DFT results

Q: What does r²SCAN+rVV10 give for the (11-20) surface of Cd2TeS (P3m1)?
A: The valence band maximum below the vacuum level is 5.5 eV.